Relaxed structures from a DFT study of an ordered monolayer of the thiol C10H5F17S (R-SH → RS* + H*, R = 1H,1H,2H,2H-perfluorodecyl, H* on a surface anion) on bare anatase TiO2(101)

They can include metastable forms, forms that only their symmetry keeps from distorting, and reference structures, such as a clean host or a free molecule. Many lattices were held, and may come from another functional. Learned potentials proposed many of the starting structures, and made any amorphous part.

A slab (20 C, 34 F, 10 H, 48 O, 2 S and 24 Ti atoms), relaxed in rev-vdW-DF2 with the first 18 atoms held:
138
Lattice="-5.6626 -5.1237 0 5.6626 -5.1237 0 0 0 48" pbc="T T F"
O -0.002 -8.722 1
O -1.889 -3.598 1
O 1.886 -3.598 1
O -1.889 -6.62 1.66
O 1.886 -6.62 1.66
O -0.002 -1.496 1.66
Ti -0.001 -7.128 1.879
Ti -1.889 -2.004 1.879
Ti 1.886 -2.004 1.879
Ti -0.002 -9.903 2.408
O -3.777 -5.164 2.402
O -0.002 -5.164 2.402
O 3.773 -5.164 2.402
Ti -1.89 -4.779 2.408
Ti 1.885 -4.779 2.408
O -0.001 -8.077 3.378
O -1.889 -2.953 3.378
O 1.886 -2.953 3.378
O -1.889 -5.209 4.471
O 1.887 -5.212 4.477
O -0.002 -0.088 4.477
Ti 0 -8.59 5.337
Ti -1.89 -3.455 5.339
Ti 1.886 -3.465 5.338
O -1.889 -8.175 5.393
O 1.886 -8.174 5.393
O -0.001 -3.05 5.392
O -3.776 -6.679 5.981
O -0.001 -6.679 5.982
O 3.773 -6.679 5.985
Ti -1.888 -6.293 6.032
Ti 1.884 -6.296 6.051
Ti 0.001 -1.174 6.051
O 0.003 -9.627 6.891
O -1.89 -4.496 6.888
O 1.881 -4.502 6.891
O -1.89 -6.708 8.007
O 1.889 -6.72 8.033
O -0.005 -1.596 8.033
Ti -0.001 -10.056 8.862
Ti -1.89 -4.91 8.857
Ti 1.883 -4.935 8.863
O -3.777 -4.535 8.935
O -0.002 -4.535 8.934
O 3.773 -4.536 8.918
O -0.003 -8.165 9.51
Ti -1.89 -7.763 9.545
O -1.889 -3.047 9.543
O 1.885 -3.041 9.512
Ti 1.881 -7.769 9.612
Ti 0.004 -2.644 9.611
O -1.89 -5.998 10.417
O 1.888 -5.992 10.437
O -0.008 -0.868 10.437
O -1.889 -8.23 11.503
O 1.86 -8.234 11.571
O 0.018 -3.109 11.572
Ti -1.889 -6.374 12.429
Ti 1.886 -6.416 12.463
O -3.786 -5.995 12.47
O 0.002 -5.998 12.475
O 3.769 -6.023 12.476
Ti -0.011 -1.288 12.461
Ti 3.769 -4.036 13.02
Ti -3.791 -4.074 13.142
Ti 0.007 -4.06 13.147
O -1.889 -4.536 13.191
O -0.034 -9.684 13.275
O 1.909 -4.559 13.269
O -1.894 -7.543 13.904
O 1.856 -7.53 13.965
O 0.021 -2.398 13.967
H 0.479 -6.311 15.219
H 0.999 -1.032 15.361
S -3.717 -5.218 15.64
S -0.036 -5.141 15.685
H 1.809 -3.586 15.777
H 1.128 -8.16 16.084
H -0.167 -9.354 16.27
H 2.299 -5.235 16.262
C 1.524 -4.464 16.374
C 0.881 -9.138 16.519
F -2.597 -7.586 17.759
F 2.665 -7.36 17.835
C 1.32 -4.092 17.845
C 1.053 -9.115 18.034
H 0.543 -3.316 17.95
F -2.229 -4.28 18.218
F 3.599 -4.531 18.349
H 0.997 -4.968 18.43
H 0.269 -8.465 18.453
H -4.736 -4.989 18.482
C 2.608 -3.567 18.45
C -3.277 -3.426 18.494
F -1.382 -6.77 20.016
C 2.457 -3.169 19.956
C -3.285 -3.124 20.027
F 1.554 -2.134 20.011
F -1.408 -1.66 19.99
F 1.478 -7.228 20.221
F -1.003 -8.883 20.61
F 1.931 -4.244 20.618
F -1.066 -3.779 20.573
C -1.892 -7.848 20.687
F -3.748 -4.245 20.663
C -1.923 -2.72 20.684
C -2.053 -7.466 22.205
C -2.036 -2.329 22.206
F -0.179 -0.835 22.231
F -2.937 -6.43 22.296
F 2.771 -6.395 22.32
F -0.218 -5.941 22.263
F 0.179 -8.066 22.799
F 0.194 -2.964 22.76
C -0.712 -7.037 22.91
F -2.551 -3.4 22.876
F 3.106 -3.426 22.863
C -0.679 -1.923 22.886
C -0.851 -6.682 24.436
C -0.805 -1.565 24.414
F -4.643 -5.145 24.472
F 0.972 -5.131 24.506
F -1.74 -5.654 24.565
F 3.974 -5.657 24.552
F 1.404 -7.255 25.009
F 1.446 -2.152 24.966
F -1.327 -7.774 25.101
C 0.489 -6.247 25.124
F -1.282 -2.656 25.083
C 0.54 -1.137 25.092
C 0.372 -5.915 26.65
C 0.44 -0.808 26.619
F -0.521 -4.926 26.869
F 5.215 -4.941 26.851
F -4 -5.526 27.037
F 1.587 -5.504 27.083
F 0.081 -1.898 27.329
F 0.006 -7.005 27.357
